Computed values

We ran ωB97M-V//r2SCAN+rVV10 on the reaction Si(SCH3)2* + CH3SH(g) → Si(SCH3)3* + H* (on O) at a top Si atom (originally bonded to 4 O) on a-SiO2 with free OH at 1.4 per nm² (A = 1.45 nm² per surface cell) (remark: not checked against measurements; a state is an ion pair, not a neutral adsorbed molecule; a state may be metastable; another Si also takes a fifth neighbour, which the equation doesn't show; one patch of a glass that a learned potential made; the site is in a strained three-membered ring; the surface is metastable, as it has a lower form) and found that its reaction energy of the ligand's uptake is -0.28 eV.
When the etch step (*Si)3SiBr + HCl(g) → (*Si)2SiBrCl + *SiH (HCl breaking the Si-Si back bond) on Si(111) with a monolayer of H (one on each outermost Si atom) (1.15 nm² slab model) is calculated with r2SCAN+rVV10 (remark: other bonds change too), the zero-point correction to the activation barrier (from the adsorbed state) is -0.05 eV and the zero-point correction to the transition-state energy (relative to the separated reactants) is -0.02 eV.
When an O atom (bonded to 2 In and 2 Ga; to 2 In and 1 Ga without the defect; 3.44 Å from the defect) at an O vacancy with one H 3.9 Å away (charge -1; as H on metal; the missing O was bonded to 2 In and 1 Zn; the metals nearest to the vacant site are Ga at 1.1 Å, Zn at 1.8 Å, Zn at 2.0 Å, In at 3.3 Å and Zn at 3.4 Å) in amorphous In-Ga-Zn-O (In:Ga:Zn = 3:1:1) is calculated with HSE06 on r2SCAN geometries (remark: such values missed their lab check; a learned potential made the glass; it may ionize in a larger cell; metals trap two of the electrons, and in HSE06 such forms are almost never as stable as charge +1), the quadrupole coupling C_Q of ¹⁷O is 2.57 MHz.
When an additional manganese atom in the amorphous Si3N4 matrix (charge state +3, EF at midgap, averaged over the lowest-energy site of each cell) is calculated with PBEsol on r2SCAN geometries (remark: not checked against measurements; a learned potential made the glass; charge or spin leaves the guest in some cells; the guest binds to a flaw of the glass in some cells; the glass settled further in some cells; this method may prefer other sites), the solution energy (against bulk Mn) is 3.02 eV and the solution energy (against a free Mn atom) is -1.53 eV.
We ran r2SCAN on r2SCAN+rVV10 geometries on the reaction Si-N + H2 → Si-H + H-N of one molecule with one Si-N bond in a-Si4O5N2 (one representative bond, length 1.73 Å, reacting Si center with 2 O and 2 N neighbors, departing N with 3 Si at 131° and 131° relative to the bond) (remark: the same calculation in r2SCAN+rVV10 missed its lab check on reaction energies; a learned potential made the glass; the attacked bond doesn't fully break) and found that its reaction energy (from the free gas and the empty glass, negative if favourable) is 1.60 eV.
We ran r²SCAN on a Zn atom (bonded to 4 O; 2.50 Å from the defect) at an O vacancy (charge +2; the missing O was bonded to 2 In and 2 Zn; nearest metals Zn at 2.1 Å, Zn at 2.5 Å, In at 2.5 Å, Zn at 2.9 Å and In at 2.9 Å) in amorphous In-Zn oxide (In:Zn = 1:3) (remark: not checked against measurements; a learned potential made the glass; includes a lasting rearrangement of the glass; without the cell's charged background, about 0.2 eV higher per unit of positive charge; with the core hole its sign may differ) and found that its initial-state Zn 1s binding-energy shift (relative to its element's mean in the defect-free film) is 0.62 eV and its initial-state Zn 1s binding-energy shift (relative to the same atom without the defect) is 0.10 eV.
We ran rev-vdW-DF2 on O3 adsorbed on the (0001) surface of Ru precovered with 1.9 chd per nm² (1.59 nm² cell, chd: 1,3-cyclohexadiene) (remark: includes a transfer of charge that depends on the cell, and is probably overstated; an adsorbed state may be short-lived; only a state on top of the layer, and a chemisorbed one may have been missed; it may split as it lands) and found that its longest O-O bond length within the adsorbate is 1.35 Å.
When Cl-doped 2H-WSe2 (P63/mmc, 6.25% of Se sites substituted, 2.0×10²¹ cm⁻³) (bulk layered host at its undoped r2SCAN+rVV10 lattice constants, regularly spaced neutral dopants, without spin-orbit effects) is calculated with HSE06 on r2SCAN+rVV10 geometries (remark: not checked against measurements), the shift on doping of the lowest level into which the conduction band edge splits is -0.499 eV, the spectral weight of the lowest level into which the conduction band edge splits is 20 %, the shift on doping of the second-lowest level into which the conduction band edge splits is -0.205 eV, the spectral weight of the second-lowest level into which the conduction band edge splits is 44 %, the shift on doping of the third-lowest level into which the conduction band edge splits is -0.106 eV and the spectral weight of the third-lowest level into which the conduction band edge splits is 17 %.
We ran PBEsol on HSE06 geometries on Ni_Al in sapphire (Al2O3) (charge -1, spin 1, about C3 symmetry, nucleus: Ni with 6 O at 1.98 to 2.07 Å, part of the defect and with the most spin) (remark: transition-metal guests' couplings missed their lab check; the orbital term is left out, and may be large) and found that its axial ⁶¹Ni hyperfine coupling b (A∥ = a + 2b) is 2.25 MHz.
We ran ωB97M-V//ωB97X-D3(BJ) on the reactant complex of the gas-phase protolysis Ti(CH3)Cl3 + HCOOH → Ti(HCOO)Cl3 + CH4 (singlet) (remark: not checked against measurements) and found that its enthalpy at 298 K relative to the separated reactants is -41.2 kJ/mol.
When La on Hf's site next to La on Hf's site in HfSiO4 in I41/amd (charge 0, spin 1, about C1 symmetry, nucleus: O with 1 Si at 1.65 Å and 2 Hf at 2.17 to 2.29 Å, 2.26 Å from the atom with the most spin) is calculated with HSE (remark: the defect's images may have set the spin's place), the net p spin on the atom (in its PAW sphere) is 0.278 electrons.
We ran r²SCAN on a free-standing 0.61 nm thick (112) film of Pt2Si in I4/mmm (3 atomic layers) and found that its density of states at the Fermi level is 0.215 states/(eV atom).